{"compound": "aqueous species TiO(C4H6O5)(H2O)4²⁺", "system": "distorted octahedral, singlet, ligand bound by 1 carboxyl O, protonated at alcohol O and carboxyl O ×2; ligand, in any protonation state: L-malate", "method": "ωB97M-V/SMD//B3LYP-D4 with no outer waters", "WBI(Ti–O_carboxyl)": 0.14, "Wiberg bond index (WBI) of the Ti–oxo bond": 2.12, "WBI_min(Ti–OH2)": 0.38, "highest WBI among the Ti–H2O bonds": 0.43}